Relaxed structures from a DFT study of these cases:
- bulk polar (Pca21) HfO2; stress-free
- bulk hcp Ru; stress-free
- a shorted capacitor of polar (Pca21) HfO2 (111) between Ru(0001) electrodes; 6 cation planes thick, hcp Ru strained to fit the film, abrupt single-domain model

They can include metastable forms, forms that only their symmetry keeps from distorting, and reference structures, such as a clean host or a free molecule. Many lattices were held, and may come from another functional. Learned potentials proposed many of the starting structures, and made any amorphous part.

A periodic stack of film and electrode (24 Hf, 47 O and 42 Ru atoms), relaxed in r2SCAN+rVV10 with its third lattice vector free:
113
Lattice="-3.4706 6.1986 0 -7.2375 0 0 1.1082 -1.2672 30.7718" pbc="T T T"
Hf -8.897 3.201 0.14
O -3.494 1.971 0.47
O -6.889 2.913 0.943
O -8.992 5.363 0.915
O -0.642 0.409 1.692
O -4.558 3.741 1.881
O -3.317 -0.019 2.04
O -1.837 3.193 2.247
Hf -3.542 2.028 2.723
O -5.454 1.153 2.756
Hf -7.252 2.085 2.856
Hf -8.62 5.249 2.96
Hf -5.133 5.313 3.05
O -6.902 4.081 3.47
O -1.751 1.204 3.783
O -3.194 5.064 3.85
O -4.098 2.543 4.601
O -8.018 5.82 4.899
O -6.802 2.099 5.016
O -5.313 5.301 5.187
O -8.929 3.284 5.642
Hf -6.985 4.118 5.691
Hf -3.494 4.197 5.788
Hf -1.392 1.167 5.863
Hf -5.125 1.229 5.993
O -6.906 -0.007 6.38
O -5.201 3.302 6.736
O -3.189 1.026 6.777
O -7.58 4.676 7.559
O -7.992 1.769 7.792
O -3.01 4.238 7.966
O -5.296 1.166 8.158
O -5.163 5.382 8.525
Hf -7.02 0.051 8.594
Hf -3.484 0.101 8.744
Hf -4.833 3.277 8.811
Hf -8.576 3.383 8.898
O -3.111 2.116 9.319
O -6.638 3.113 9.711
O -0.316 0.561 10.473
O -4.223 3.909 10.7
O -3.026 0.097 10.847
O -8.767 3.424 11.01
O -5.149 1.299 11.42
Hf -3.209 2.168 11.495
Hf -6.951 2.233 11.624
Hf -8.29 5.394 11.725
Hf -4.805 5.468 11.872
O -6.547 4.219 12.28
O -1.471 1.383 12.555
O -2.865 5.33 12.663
O -3.897 2.84 13.239
O -4.125 -0.158 13.615
O -6.538 2.195 13.747
O -4.977 5.524 14.043
O -8.574 3.532 14.283
Hf -6.686 4.282 14.484
Hf -1.028 1.336 14.646
Hf -3.198 4.298 14.568
Hf -4.841 1.389 14.682
O -6.486 0.134 15.215
O -2.915 1.682 15.311
O -4.974 3.409 15.369
Ru -5.866 0.412 17.282
Ru -3.087 1.377 17.344
Ru -1.136 -0.399 17.413
Ru -7.796 2.308 17.383
Ru -5.192 3.205 17.391
Ru -2.528 4.045 17.438
Ru -7.24 4.906 17.358
Ru -2.69 -0.122 19.42
Ru -7.307 0.787 19.417
Ru -4.717 1.648 19.373
Ru -2.09 2.535 19.445
Ru -6.744 3.45 19.446
Ru -4.114 4.314 19.444
Ru -8.749 5.208 19.443
Ru -1.134 -0.398 21.529
Ru -5.761 0.497 21.524
Ru -3.173 1.368 21.518
Ru -7.787 2.26 21.533
Ru -5.182 3.131 21.528
Ru -2.575 4.023 21.538
Ru -7.21 4.913 21.545
Ru -2.666 -0.116 23.658
Ru -7.32 0.77 23.673
Ru -4.707 1.649 23.661
Ru -2.097 2.548 23.684
Ru -6.735 3.41 23.683
Ru -4.119 4.31 23.687
Ru -8.765 5.188 23.676
Ru -1.139 -0.414 25.816
Ru -5.771 0.485 25.761
Ru -3.159 1.368 25.758
Ru -7.812 2.231 25.81
Ru -5.159 3.125 25.793
Ru -2.58 4.026 25.839
Ru -7.192 4.915 25.762
Ru -5.188 -0.918 27.807
Ru -2.667 -0.143 27.792
Ru -0.064 0.71 27.828
Ru -4.674 1.651 27.767
Ru -6.705 3.398 27.768
Ru -2.146 2.532 27.88
Ru -4.191 4.281 27.906
O -6.694 3.172 29.737
O -4.487 -0.2 29.947
O 0.038 0.331 29.875
O -2.178 2.881 30
O -4.348 4.025 30.34
Hf -2.409 4.884 30.612
Hf -4.044 1.895 30.656
Hf -6.208 4.901 30.703
